## SbTeSe in P-1
r2SCAN+D4 results
formation enthalpy: -0.17 eV/atom

## SiC in Pbca, (100) surface, slab: large
r²SCAN results
H adsorption energy (r2SCAN): -0.71 eV

## rhombohedral In$_{15}$SbO$_{24}$ in R3, rhombohedral
HSE results
magnetic moment: 0.00 μ_B/atom

## triclinic BaCHF$_{2}$ in P$\bar{1}$, triclinic
HSE results
computed energy band gap: 4.99 eV

## monoclinic SnScKS$_{3}$ in P2$_{1}$/m, monoclinic
r2SCAN+rVV10 results
formation enthalpy: -1.54 eV/atom

## orthorhombic PbNi$_{2}$Ho$_{2}$ in Cmmm, orthorhombic, N$_{i}$
r²SCAN results
remark: 4f moments left out
binding energy of a single interstitial N atom: 1.15 eV
volume change on inserting one N atom: 8.5 Å3
total magnetic moment of the cell with one extra N atom relative to the pristine cell: 0.00 Bohr magnetons

## orthorhombic BeZnHgTe$_{3}$ in Imm2, orthorhombic
HSE results
computed direct band gap: 1.69 eV
computed band gap including spin-orbit coupling: 1.41 eV

## orthorhombic SnNiLi in Pnma, orthorhombic, (101) slab, spin-paired calculation
r²SCAN results
surface energy per unit area: 0.76 J m⁻²